DFT results

* AlBNAs in R3m: r2SCAN+D3(BJ) m$_{e}$* 0.35 mₑ
* thallium arsenic selenide in R3m, +2% biaxial strain in the (10-10) plane: r2SCAN (remark: doubtful) average high-frequency dielectric constant 9.314, orientationally averaged refractive index in the long-wavelength limit 3.052 [expt.: unstrained Tl3AsSe3 (R3m): refractive index 3.15 (single crystal, at 3390 nm, light polarisation listed as perpendicular, [100] acoustic wave)]
* scandium bismuth antimonide (Sc$_{6}$BiSb) in P-6m2: LDA density of electronic states g(E) within roughly 0.2 eV on either side of the Fermi level 1.438 states/eV per atom
* ScGaO3 in C2/m, -1% uniaxial strain along [100]: PBEsol (remark: doubtful) harmonic mean of the directional hole effective masses 1.323 mₑ
* tungsten molybdenum sulfide (WMoS$_{4}$) in P2$_{1}$/m: PBE+D3(BJ) (remark: doubtful: the average over energy may be far from the value at the Fermi level itself, and can even change the other way) density of electronic states g(E) within roughly 0.4 eV on either side of the Fermi level 0.308 states/eV per atom
* strontium titanium tantalum oxide (Sr$_{2}$TiTaO$_{6}$) in P4/mmm: PBEsol V/N 12.5 A^3/atom
* Pt$_{3}$Cu intermetallic in Pmmm, +1.2% uniaxial strain along [001]: PBE (remark: doubtful) strain averaged over the two transverse directions -0.460 %
* HfZrS4, sheet, +6% biaxial strain in its plane: WC theoretical E$_{g}$ 1.56 eV
* YAl3O6 in R3, on the lattice of InAl3O6: LDA m$_{e}$* 0.46 mₑ
* AgGa intermetallic in Pm-3m: r2SCAN (remark: doubtful) mean magnitude of the group velocity on the Fermi surface 11.88 10⁵ m/s
* Ti$_{2}$Te$_{3}$S, sheet, -3% biaxial strain in its plane: PBEsol mean distance to the closest neighbouring atom 2.555 Å, thickness between the outermost atoms 3.880 Å, minimum first-shell coordination distance d$_{min}$ of S 2.351 Å, maximum first-shell bond length around sulfur 2.357 Å
* Ir$_{6}$GeSi$_{2}$ in P-6: r2SCAN density of electronic states g(E) within roughly 0.2 eV on either side of the Fermi level 0.931 states/eV per atom